Computed values

Crystal; Method; Remark; Δ_rE for separately adsorbed species [eV]
loss of one H atom from adsorbed CCHCCH2O to the Ru(10-11) surface, leaving CCHCCHO* and H*; rev-vdW-DF2; not checked against measurements; -0.41